the orthorhombic NiPt2Te2 (010) surface (Ibam) (spin polarisation off) was studied in r2SCAN+rVV10, where its surface energy per unit area equals 0.39 J/m2.
the tetragonal HfNi2Si3 (110) surface (I4/mmm) (spin polarisation off) was studied in r2SCAN, where its surface energy per unit area equals 2.08 J/m2.
Within r2SCAN, the tetragonal ZrTaOs (001) surface (P4/nmm) is found to have a surface energy per unit area of 1.88 J/m2.
The (221) surface of Pt2CuIn (P4/mmm) was studied in r2SCAN, where its surface energy per unit area equals 1.52 J/m2.
Within r2SCAN, the orthorhombic Zn16Be16OTe31 (100) surface (Imm2) is found to have a surface energy per unit area of 0.38 J/m2.
the tetragonal Ag2TaNbO6 (201) surface (P4/mmm) was studied in r2SCAN, where its surface energy per unit area equals 1.02 J/m2.
the monoclinic Y2Ir2Ga (101) surface (C2/c) was studied in r2SCAN, where its surface energy per unit area equals 1.30 J/m2.
Within r2SCAN, the tetragonal NbPd2Pt (116) surface (I4/mmm) is found to have a surface energy per unit area of 2.13 J/m2.
the monoclinic Ca8Ta11PO38 (110) surface (P2) was studied in r2SCAN, where its surface energy per unit area equals 0.93 J/m2.
Within r2SCAN, the trigonal Fe5Ge (11-20) surface (P-3m1) is found to have a surface energy per unit area of 2.03 J/m2.
Within r2SCAN+rVV10, the orthorhombic NaSi2N3 (110) surface (Cmc21) is found to have a surface energy per unit area of 1.74 J/m2.
the trigonal Ti2Co3Sn (11-22) surface (P-3m1) was studied in r2SCAN, where its surface energy per unit area equals 2.36 J/m2.